Compound & Space group & System & Method & Remark & Result \\
\hline
corundum-type Ga2O3 & - & -1.2% isotropic strain within the (10-10) plane & r²SCAN & doubtful & hole conductivity effective mass (directional harmonic mean) 1.385 m_e \\
La-Ru-Pb compound La3RuPb & Pm-3m & - & SOGGA & - & cell volume per atom 30.8 Å³/atom \\
C21H12OSe2 & P2/c & - & r2SCAN+D3(BJ) & doubtful: the cells may differ in a second way, such as a distortion that only some of them made, so their differences needn't come from the stated change & calculated bandgap energy 0.94 eV \\
TaNb10 & C2/m & +1.5% biaxial strain in the (001) plane & GFN1-xTB (tight binding) & - & cell volume per atom 19.1 Å³/atom \\
Ti3NbC2N2 & R3m & -3% strain applied along the [11-20] axis & HSE06 & - & electronic density of states near the Fermi level (within about 0.2 eV) 0.283 states/eV per atom; energy difference ΔE with respect to the unstrained lattice 14.54 meV per atom; uniaxial stress σ (positive in tension) -15.86 GPa \\
Cd2Ga2O5 (cadmium gallium oxide) & R3m & - & HSE06 & - & calculated bandgap energy 1.35 eV \\
TiVN2 (titanium vanadium nitride) & R-3m & +1.2% strain applied along the [11-20] axis & MS-PBEl & - & electronic density of states near the Fermi level (within about 0.2 eV) 0.524 states/eV per atom; mean magnitude of the group velocity on the Fermi surface 4.713 10⁵ m/s \\
Cu4Zn2SiGeS8 & C2 & +2% strain applied along the [010] axis & PBEsol+D3(BJ) & - & calculated direct band gap 0.909 eV \\
YRh2B2C & I4/mmm & pressure: 5 GPa & HSE06 & - & lowest zone-centre optic mode frequency (negative when imaginary) 114.7 1/cm \\
C11H24Cl6In2Te2 & P-1 & - & mBEEF & - & electron band mass 1.92 m_e \\
Ti-Nb-Ru-Al compound TiNb2Ru4Al & R-3m & - & PBEsol & - & cell volume per atom 14.6 Å³/atom \\
Nb-Pb compound Nb10Pb7 & P-31m & - & LDA & doubtful: it includes the strain energy of another functional's geometry & formation energy 0.31 eV/atom \\